Computed values

monoclinic C₁₃H₁₁NOS (No. 4) by r²SCAN+rVV10 -> effective mass of electrons 4.10 m0
Mn2(CO3)3 (P-1) by r²SCAN+U -> bulk elastic modulus 35 GPa